Simulation summary

BaCuGe3Sr (Fmmm)
functional: r²SCAN
nearest neighbours (Cu–Ge): 2.36 Å
nearest neighbours (Sr–Ge): 3.41 Å
nearest neighbours (Ba–Ge): 3.46 Å

BaGa4Mg6 (P-6m2)
functional: r²SCAN
unscreened plasma energy of free electrons: 3.64 eV
least unscreened plasma energy over polarisations: 3.38 eV
lowest plasmon: 11.85 eV
plasmonic quality −ε1/ε2 at 633 nm: 0.14
sunlight absorbed by an opaque piece: 34 %
daylight through a 10 nm film: 13 %

Ag2SSnTe2 (Cmc2_1)
functional: r²SCAN+SOC
valence spin splitting: 21 meV
conduction spin splitting: 65 meV
conduction spin splitting coefficient α: 2.0 eV Å

CaCd2Pb2Sr (P3m1)
functional: r²SCAN
reflectance (450 nm): 65 %
reflectance (550 nm): 68 %
reflectance (633 nm): 65 %
reflectance (650 nm): 63 %

IMoNa3O7 (P-1)
functional: r²SCAN
volume: 15.3 Å³ per atom

α-Ce2S3
functional: r²SCAN
plasma frequency: 0.49 eV
rms Fermi velocity: 1.13 ×10⁵ m/s
resistivity times mean free path: 392 ×10⁻¹⁶ Ω m²
lowest plasma frequency: 0.45 eV
highest plasma frequency: 0.52 eV
resistivity times mean free path along best axis: 287 ×10⁻¹⁶ Ω m²

CsMoO6Sb (Ima2)
functional: r²SCAN
electrons per atom (filled shells, Cs 5p): 6.0
band centre from the valence band top (filled shells, Cs 5p): -5.95 eV
electrons per atom (filled shells, Mo 4d): 3.4
band centre from the valence band top (filled shells, Mo 4d): -4.21 eV
electrons per atom (filled shells, Sb 5s): 0.6
band centre from the valence band top (filled shells, Sb 5s): -8.03 eV

CdHO (C2/m)
functional: r²SCAN+rVV10
mean Bader basin volume (Cd): 22.4 Å³
mean Bader basin volume (O): 14.8 Å³
mean Bader basin volume (H): 2.7 Å³

double perovskite Ba2O6OsY
functional: r²SCAN
field gradient Vzz (O): 4.93 ×10²¹ V/m²
field gradient's asymmetry (O): 0.05
quadrupole coupling size (O): 3.05 MHz
highest NQR line (O): 0.916 MHz

Zn7(SO4)2(OH)10 (P-1)
functional: r²SCAN
distance to the next valence band: 0.19 eV

Br8Cs4NaRb3 (R-3m)
functional: r²SCAN+rVV10
electron density of states mass: 0.38 m_e
effective density of conduction states at 300 K: 5.9e+18 per cm³
distance to the next conduction band: 0.65 eV
hole mass: 4.2 m_e
hole density of states mass: 6.9 m_e
effective density of valence states at 300 K: 4.6e+20 per cm³

Ag4Pd5Pt (P4/mmm)
functional: r²SCAN
log moment slope with log volume: 1.51
hydrostatic bulk modulus: 152 GPa

Rb4La3BiS8 (R-3m)
functional: r²SCAN+rVV10
hole mass (in the ab plane): 1.3 m_e
hole mass (along c): 13 m_e

CrZn8 (I4/mmm)
functional: r²SCAN
elastic constant (C11): 139 GPa
elastic constant (C12): 69.4 GPa
elastic constant (C13): 76.9 GPa
elastic constant (C33): 140 GPa
elastic constant (C44): 49.8 GPa
elastic constant (C66): 33.2 GPa

CoMnNi2 (P4/mmm)
functional: r²SCAN
log moment slope with log volume: 0.48
hydrostatic bulk modulus: 173 GPa

LaY2Mg5 (I4/mmm)
functional: r²SCAN
elastic constant (C11): 82.4 GPa
elastic constant (C12): 4.4 GPa
elastic constant (C13): 32.0 GPa
elastic constant (C33): 59.9 GPa
elastic constant (C44): 39.3 GPa
elastic constant (C66): 14.7 GPa